First-principles data

Task: estimate the r2SCAN+rVV10 result for the reaction Sn-O-H* + GaMe3 → Sn-O-GaMe2* + CH4 (next cycle's ligand exchange; following O-H* + SnCl4 → O-SnCl3* + HCl and then O-SnCl3* + H2O → O-SnCl2(OH)* + HCl and then O-SnCl2(OH)* + H2O → O-SnCl(OH)2* + HCl and then O-SnCl(OH)2* + H2O → O-Sn(OH)3* + HCl; the grafted Sn is bonded to one O and one OH of the surface) on α-cristobalite SiO2(101) with a single-silanol surface concentration of 4.9 × 10¹⁴ cm⁻² (slab area 1.63 nm² per cell) (remark: the starting surface has a lower form).
Answer: ΔZPE (adsorbed reactants → transition state) -0.09 eV, zero-point energy correction to the transition-state energy relative to the separated reactants -0.06 eV, ZPE correction to E_ads (before reaction) 0.04 eV and zero-point vibrational energy (ZPVE) correction to the energy of reaction, from separated reactants to separated products 0.02 eV

Task: estimate the r2SCAN result for VSi2 (space group P6222) (C40 crystal, shear plane (0001), shear direction [-12-10], cell otherwise free to relax).
Answer: shear force per unit deformed area at 1.4% shear strain 2.05 GPa, shear force per unit deformed area at 3.5% shear strain 5.10 GPa, shear force per unit deformed area at 7% shear strain 10.1 GPa, shear force per unit deformed area at 10.5% shear strain 14.9 GPa, shear force per unit deformed area at 14% shear strain 19.3 GPa and shear force per unit deformed area at 17.5% shear strain 22.7 GPa

Task: estimate the rev-vdW-DF2 result for O at a subsurface interstitial site of the Ni/Si-terminated NiSi(010) surface (b < a < c setting, least strongly bound O of an adlayer of 10.4 nm⁻² (6/cell), others kept on the surface, lowest-energy site at 2.15 to 4.3 Å depth).
Answer: maximum displacement of a substrate atom due to all O atoms in the supercell 1.20 angstrom and elastic energy stored in the cell's host lattice by all its oxygen atoms 4.71 eV

Task: estimate the ωB97M-V/SMD//B3LYP-D4 result for the first transition state in the aqueous cleavage of the Si-O bond of Si-OH at a corner of the cube Si8O12, whose other corners bear H (a cluster model of SiO2) by F⁻ (3 further explicit waters, etchant at 1 mol/L, associative path; at this point: Si-F forms).
Answer: WBI of the Si–O bond to the leaving group 0.77, IAO net charge q(Si) of the central atom 1.92 e, IAO charge on the leaving O -0.91 e and Si-F Wiberg bond order (forming bond) 0.20

Q: What does harmonic transition-state theory on RPBE//rev-vdW-DF2 give for the reaction Rh(C2H4)2(Cp)* → Rh(cyclo[CCHCHCHCH])(C2H4)2* + H* on Rh(100) (remark: an adsorbate's ring lies on the surface, and has nearly left its metal; the barrier may be far too high, as the path may not begin at the reactant's lowest pose)?
A: The lg(k_fwd/s⁻¹) at 200 °C is 7.3, the lg(k_fwd/s⁻¹) at 300 °C is 8.1, the lg(k_fwd/s⁻¹) at 400 °C is 8.8 and the log10 of the reverse rate coefficient in s⁻¹ per surface site at 300 °C, for unit coverages of the reacting species is 1.3.

Q: What does r2SCAN on r2SCAN+rVV10 geometries give for a Cl atom (bonded to Hf, and to Mo of the surface) of intact adsorbed HfCp2Cl2 on Mo(110) surface with a 1/2 ML (2×1) oxygen overlayer in threefold sites (coverage 0.89 × 10¹⁴ cm⁻²)?
A: The Cl Bader charge (ground state) is -0.65 e, the final-state Bader charge of Cl, including the core-hole charge is -0.04 e and the change in adsorbate Bader electron population from the ground state to the core-hole state (overestimates electron transfer) is 0.45.

Q: What does transition-state theory with Eckart tunneling on ωB97M-V//ωB97X-D3(BJ) give for the gas-phase abstraction TiF4 + GeH3 → TiF3 + GeH3F (remark: not checked against measurements)?
A: The decadic logarithm of the fraction of reactive collisions in the infinite-pressure limit at 100 °C is -9.3, the decadic logarithm of the fraction of reactive collisions in the infinite-pressure limit at 200 °C is -8.1, the decadic logarithm of the fraction of reactive collisions in the infinite-pressure limit at 300 °C is -7.3 and the decadic logarithm of the fraction of reactive collisions in the infinite-pressure limit at 400 °C is -6.7.

Task: estimate the LAK on r2SCAN geometries result for a Zn atom (bonded to 4 O and 1 H; to 4 O without the defect; 1.74 Å from the defect) at an O vacancy holding two H (charge +2; as one H on metal and a hydroxyl; the missing O was bonded to 3 In and 1 Zn; nearest metals Zn at 1.7 Å, In at 2.0 Å, In at 2.6 Å, In at 3.0 Å and In at 3.6 Å) in amorphous indium zinc oxide with an atomic In:Zn ratio of 1:3 (remark: such values missed their lab check; a learned potential made the glass).
Answer: C_Q(⁶⁷Zn) 21.8 MHz

Q: What does harmonic transition-state theory on RPBE//rev-vdW-DF2 give for the reaction IrCl(CO)3* → IrCl(CO)2* + CO* on Si-terminated IrSi(011) (axes b < a < c) precovered with 7.6 Cl per nm² (cell cross-section 1.57 nm^2) (remark: a bond is so stretched that an adsorbate may be little more than its pieces; the layer rearranges into a higher form than its reference, and a lower one may exist; an adsorbed state may be short-lived; it may split as it lands; may be too fast, as any rise to the separated fragments isn't counted; the reactant is unbound in this method, so this means little)?
A: The lg(k_fwd/s⁻¹) at 200 °C is 7.3, the lg(k_fwd/s⁻¹) at 300 °C is 8.2 and the lg(k_fwd/s⁻¹) at 400 °C is 8.8.

Task: estimate the DD-PBE0 on HSE06 geometries result for the Mg–H complex (Mg_Zr–H_i) in monoclinic ZrO2 (charge 0, spin 1/2, about C1 symmetry, nucleus: Zr with 7 O at 2.05 to 2.31 Å, 2.12 Å from the atom with the most spin) (remark: this charge is never the stable one; the isotropic part is numerically unsure by about 3 MHz; the isotropic part lacks core polarization).
Answer: ⁹¹Zr isotropic hyperfine coupling constant 10.0 MHz

Q: What does ωB97X-D3(BJ) give for the transition state of the gas-phase ligand exchange TaH2(CH3)Cl2 + SiH4 → TaH3Cl2 + SiH3CH3 (singlet path)?
A: The breaking Ta–C bond length is 2.41 angstrom, the Ta-C Mayer bond order (breaking bond) is 0.41, the breaking Si–H bond length is 1.86 angstrom, the Si-H Mayer bond order (breaking bond) is 0.25, the forming Ta–H bond length is 1.78 angstrom and the Mayer bond index for the forming Ta-H bond is 0.65.

Task: estimate the HSE06 on r2SCAN geometries result for an O atom (bonded to 1 In, 1 Ga and 1 Zn at 1.85 to 2.08 Å) in amorphous In-Ga-Zn oxide (In:Ga:Zn = 3:2:1) (defect-free, quenched sample 7) (remark: such values missed their lab check; a learned potential made the glass).
Answer: C_Q (e²qQ/h) of ¹⁷O 6.03 MHz